Simulation summary

formula	space group	case	theory	remark	result
Pd(NO3)(H2O)3⁺ (aq)	-	square planar, singlet, ligand bound by 1 O; ligand, in any protonation state: nitrate	ωB97M-V/SMD//B3LYP-D4 with no outer waters	-	WBI(Pd–O_ligand) 0.39; lowest Pd–OH2 Wiberg bond index 0.30; maximum Pd–OH₂ Wiberg bond index 0.33
amorphous In-Ga-Zn oxide (In:Ga:Zn = 4:2:3)	-	Ga atom (bonded to 4 O; 3.61 Å from the defect) at interstitial H (charge -1; as H on metal; nearest metals Zn at 1.7 Å, In at 2.0 Å, Zn at 2.4 Å, Ga at 3.2 Å and In at 3.2 Å)	HSE06 on r2SCAN geometries	such values missed their lab check; a learned potential made the glass; usually not the lowest form at this charge	C_Q (e²qQ/h) of ⁷¹Ga 16.2 MHz
monoclinic ZrO2	P2_1/c	V_Zr-Cl_O associate, charge -3, on the O site with 3 Zr at 2.05 to 2.16 Å, atom: Zr with 6 O at 2.06 to 2.26 Å and 1 Cl at 2.59 Å, 2.6 Å from the defect	r2SCAN ΔSCF	such values missed their lab check, which had only other elements	Zr 3d core-level shift relative to the perfect crystal -0.47 eV; Zr 3d initial-state CLS vs. defect-free bulk -0.39 eV; final-state term of the Zr 3d CLS (referenced to the defect-free bulk) -0.08 eV
NbO + H channel of gas-phase Nb(O)H dissociation	-	-	ωB97M-V//ωB97X-D3(BJ)	not checked against measurements	BDE at 0 K 2.78 eV
dissociation of Mo(NH2)I* into MoI* and NH2* on Mo/N-terminated β-Mo2N(001)	-	-	r2SCAN+rVV10//rev-vdW-DF2	this method puts whole depositions too far uphill; the program warned about an electronic state	energy change of the surface reaction, each species adsorbed on its own 0.75 eV
gas-phase dissociative ionization e⁻ + AlMe(NHMe) → AlMe + NHMe⁺ (rearranged) + 2 e⁻	-	-	CCSD(T)//ωB97X-D3(BJ)	not checked against measurements	0 K thermochemical threshold energy 8.61 eV
bare monoclinic HfO2(-111)	-	C atom (in C3H9Si; bonded to 3 H and Si; one of 3 alike) of reacted SiMe3(NHSiMe3) (split into C3H9Si (on O) and C3H10NSi (on Hf)), coverage 0.76 per nm²	r2SCAN ΔSCF on r2SCAN+rVV10 geometries	not checked against measurements; other products may be lower	core-level C 1s binding-energy shift (relative to C bonded to 3 H and Si in gaseous SiMe3(NHSiMe3)) -0.09 eV; initial-state part of the C 1s shift (relative to C bonded to 3 H and Si in gaseous SiMe3(NHSiMe3)) 1.01 eV; final-state (screening) part of the C 1s shift (relative to C bonded to 3 H and Si in gaseous SiMe3(NHSiMe3)) -1.10 eV
amorphous In-Ga-Zn oxide (In:Ga:Zn = 1:1:4)	-	Zn atom (bonded to 4 O; 3.86 Å from the defect) at interstitial H (charge -1; as H on metal; nearest metals Zn at 1.7 Å, Zn at 1.7 Å, In at 2.8 Å, Ga at 3.0 Å and Zn at 3.4 Å)	r²SCAN	not checked against measurements; a learned potential made the glass; usually not the lowest form at this charge; without the cell's charged background, about 0.2 eV higher per unit of positive charge; with the core hole its sign may differ	Zn 1s XPS binding energy shift (initial-state approximation) referenced to the mean of all Zn sites in the defect-free film -0.20 eV; initial-state Zn 1s core-level shift (CLS) from the same atom's binding energy in the pristine structure -0.02 eV
Si	Fd-3m	ordered alloy with germanium at a site fraction x = 1/2 on the silicon sublattice, neutral SiGe cell of symmetry F-43m, in shear on (111) along [11-2], other stresses relaxed	r²SCAN	-	elastic strain energy per atom at a shear strain of 21% 127.0 meV/atom; elastic strain energy per atom at a shear strain of 24.5% 163.0 meV/atom; elastic strain energy per atom at a shear strain of 28% 199.9 meV/atom; elastic strain energy per atom at a shear strain of 31.5% 238.6 meV/atom; elastic strain energy per atom at a shear strain of 35% 277.8 meV/atom; elastic strain energy per atom at a shear strain of 38.5% 314.7 meV/atom
gaseous SnCl3(NHtBu)	-	name: (tert-butylamido)trichlorotin	PBE0-D3(BJ)//ωB97X-D3(BJ)	not checked against measurements	vertical ionization potential 9.17 eV; vertical first electron affinity 0.61 eV; electron affinity (adiabatic) 1.95 eV; vertical detachment energy (VDE) of the anion 3.28 eV
InAs (space group F-43m) doped with 2.8×10²⁰ cm⁻³ Sn occupying 1.56% of the In sublattice	-	periodic array of neutral dopants, at the undoped r2SCAN+rVV10 lattice, no spin-orbit coupling	TASK on r2SCAN geometries	the same calculation in HSE06 missed its lab check	increase in the optical gap ΔE_g,opt (undoped host, rigid bands, equal electron density) 1.230 eV; rigid-band conductivity effective mass of the pure host at the same free-electron density 0.255 m₀; unscreened plasma energy E_p for an equal density of conduction electrons in the frozen band structure of the undoped crystal 1.23 eV
fluorinated α-Al2O3(0001) with 15.3×10¹⁴ F/cm²	-	reaction Al(OCH3)* + F* + CH3OH(g) → Al(OCH3)2* + HF(g) at a top Al atom (originally bonded to 3 O and 3 F), 1.37 nm² cell	rev-vdW-DF2//r2SCAN+rVV10	not checked against measurements; a state may be metastable	ΔE_rxn for the ligand-uptake step 0.28 eV
amorphous InGaZnO4 (a-InGaZnO4)	-	O atom (bonded to 1 In, 1 Ga and 1 Zn; 2.83 Å from the defect) at an O vacancy holding one H (charge -1; as H on metal; the missing O was bonded to 2 Ga and 1 Zn; nearest metals Zn at 1.6 Å, Ga at 1.8 Å, Ga at 1.9 Å, Zn at 3.2 Å and In at 3.3 Å)	LAK on r2SCAN geometries	such values missed their lab check; a learned potential made the glass; it may ionize in a larger cell; metals trap two of the electrons, and in HSE06 such forms are almost never as stable as charge +1	¹⁷O NMR quadrupolar coupling parameter C_Q 3.80 MHz
clean W(110) surface	-	Mo(CO)6 adsorbed on a full inhibitor layer of 1,2,4-triazole (bound by triazole → C2H3N3*; 2.7 per nm²), 1.48 nm² cell	r2SCAN+rVV10	-	minimum O(molecule)–W(surface) distance 2.22 Å; z-position of the precursor Mo relative to the top heavy atom of the undisturbed layer 3.1 Å; total Bader charge of the adsorbed molecule -0.19 e
interstitial O in amorphous In-Ga-Zn oxide (In:Ga:Zn = 3:1:1)	-	at a site where it rests at charge 0 as a peroxide ion, with O bonded to Zn at 1.97 Å, Ga at 2.04 Å, and O bonded to In at 2.09 Å, In at 2.19 Å, Fermi level at the conduction band minimum, against ½O2	r²SCAN	a learned potential made the glass; not checked against measurements, and a related check on crystals missed; one site in one model	ΔE_f (charge 0) 0.57 eV; ΔE_f (charge -2) -0.02 eV
gaseous SiBrI2⁻	-	singlet, anion of: bromodiiodosilyl radical	ωB97X-D3(BJ)	-	harmonic vibrational frequency of mode 1 of 6 (ascending order) 70 1/cm; harmonic vibrational frequency of mode 2 of 6 (ascending order) 79 1/cm; harmonic vibrational frequency of mode 3 of 6 (ascending order) 108 1/cm; harmonic vibrational frequency of mode 4 of 6 (ascending order) 301 1/cm; harmonic vibrational frequency of mode 5 of 6 (ascending order) 311 1/cm; harmonic vibrational frequency of mode 6 of 6 (ascending order) 349 1/cm